Calculated properties

At the PET-OMAD-S (machine-learned potential) level, orthorhombic Mg3In2Ge3 (space group No. 71) shows a wavenumber of the lowest-lying optical phonon at the Brillouin zone centre (negative if imaginary) of 13.66 cm^-1.